Simulation summary

Q: What does r²SCAN give for Na3AmTa4O12 (space group Amm2)?
A: The Am local moment is 6.17 μB.

Task: estimate the r²SCAN result for hcp Sc (space group P63/mmc).
Answer: Sc local moment 0.45 μB

Q: What does r²SCAN give for tetragonal Mn$_3$RhSc$_2$Si$_4$ (space group P-4m2, #115)?
A: The Sc local moment is -0.06 μB and the Rh local moment is -0.09 μB.

Task: estimate the r²SCAN+rVV10 result for US4I (space group P-1).
Answer: U local moment 1.32 μB and I local moment -0.08 μB

Q: What does r²SCAN+U give for Sr2ScUO6 (space group P21/c)?
A: The U local moment is 0.89 μB.

Task: estimate the r²SCAN result for cubic C$_{12}$Co$_8$La$_{21}$Sn$_7$ (space group Fm-3m, #225).
Answer: Co local moment 0.30 μB

Q: What does r²SCAN give for orthorhombic NbRu$_5$V$_6$ (space group Cmmm, #65)?
A: The Nb local moment is -0.18 μB.

Q: What does r²SCAN+U give for triclinic Li$_2$Mo$_2$O$_{10}$Pu (space group P-1, #2)?
A: The Pu local moment is 1.65 μB.

Q: What does r²SCAN+U+rVV10 give for trigonal CrI$_6$RbV (space group P312, #149)?
A: The Cr local moment is 3.24 μB, the V local moment is 2.65 μB and the I local moment is -0.06 μB.

Task: estimate the r²SCAN+rVV10 result for triclinic C$_{14}$H$_{20}$CuN$_4$O$_{12}$Zn (space group P-1, #2).
Answer: Cu local moment 0.64 μB

Q: What does r²SCAN+rVV10 give for cubic SiTe$_8$V$_4$ (space group F-43m, #216)?
A: The V local moment is 2.01 μB and the Si local moment is 0.05 μB.

Task: estimate the r²SCAN+rVV10 result for cubic Cl$_{12}$KPu$_4$ (space group Im-3, #204).
Answer: Pu local moment 4.91 μB